At the r2SCAN level, an isolated sheet of BiSb$_{2}$Te$_{4}$ (No. 166) (2-layer slab) shows a DOS within ~0.2 eV of E$_{F}$ of 0.415 states/eV per atom. At the r²SCAN+rVV10 level, a (0 1 0) slab of Ni$_{2}$Ti$_{4}$P$_{3}$ (No. 38) (film thickness 16.1 Å) shows a DOS within ~0.2 eV of E$_{F}$ of 0.585 states/eV per atom. At the vdW-DF3-opt1 level, a (1 0 0) slab of IrZrBa (No. 129) (film thickness 7.0 Å) shows a DOS within ~0.2 eV of E$_{F}$ of 1.548 states/eV per atom. According to r²SCAN+SOC, a (1 1 0) slab of Rh$_{3}$V$_{2}$ (No. 71) (film thickness 8.6 Å) has a DOS within ~0.2 eV of E$_{F}$ of 1.110 states/eV per atom. According to r²SCAN+rVV10, a (1 0 0) slab of Co$_{7}$V$_{3}$ (No. 12) (film thickness 12.4 Å) (remark: doubtful) has a DOS within ~0.2 eV of E$_{F}$ of 0.682 states/eV per atom, an electron spin polarization in an energy window around E$_{F}$ of -54.44 % and a maximum local spin moment of 1.861 μB. According to rev-vdW-DF2, an isolated sheet of BiNi$_{2}$S (No. 51) (2-layer slab) has a DOS within ~0.2 eV of E$_{F}$ of 0.585 states/eV per atom. According to PBEsol, a (1 0 0) slab of In$_{3}$Rh$_{2}$La$_{2}$ (No. 12) (film thickness 9.4 Å) has a DOS within ~0.2 eV of E$_{F}$ of 0.796 states/eV per atom. At the rev-vdW-DF2 level, Ga$_{2}$Au$_{2}$CaSr (No. 164) shows a DOS within ~0.2 eV of E$_{F}$ of 0.553 states/eV per atom. According to r2SCAN, a (0 0 1) slab of tetratantalum hafnium pentacarbide (No. 87) (film thickness 4.5 Å) has a DOS within ~0.2 eV of E$_{F}$ of 0.339 states/eV per atom. At the r2SCAN level, a (1 1 0) slab of AgTeF$_{6}$ (No. 225) (film thickness 9.1 Å) shows a DOS within ~0.2 eV of E$_{F}$ of 0.195 states/eV per atom. At the r²SCAN+rVV10 level, a (1 0 0) slab of Pd$_{10}$Mn (No. 12) (film thickness 13.4 Å) shows a DOS within ~0.2 eV of E$_{F}$ of 1.062 states/eV per atom, an electron spin polarization in an energy window around E$_{F}$ of -34.44 % and a maximum local spin moment of 4.237 μB. According to LDA, the (100) surface of ZrAsS (Immm) (7.2 Å film) has a DOS within ~0.2 eV of E$_{F}$ of 0.268 states/eV per atom. At the PBEsol level, Zn$_{3}$Cu$_{2}$Au$_{4}$ (No. 12) shows a DOS within ~0.2 eV of E$_{F}$ of 0.274 states/eV per atom, a VRH shear modulus G of 30.12 GPa, a Hill Young's modulus E$_{H}$ of 84.65 GPa, a ν$_{VRH}$ of 0.405, a longitudinal wave velocity of the polycrystalline aggregate of 3.684 km s⁻¹ and a polycrystalline shear wave velocity of 1.469 km s⁻¹. According to LDA, the (010) surface of Y3Ni2Si2 (Immm) (6.1 Å film) has a DOS within ~0.2 eV of E$_{F}$ of 1.029 states/eV per atom. At the optB88-vdW level, a (10$\bar{1}$1)-oriented film of GaIn$_{2}$Sr$_{4}$ (~14 Å thick, indexed on the ordered crystal's axes, outermost Sr replaced by La) shows a DOS within ~0.2 eV of E$_{F}$ of 0.833 states/eV per atom. At the LDA level, a sheet of HfZrTiTe6 (Cm) (2 layers) shows a DOS within ~0.2 eV of E$_{F}$ of 0.342 states/eV per atom.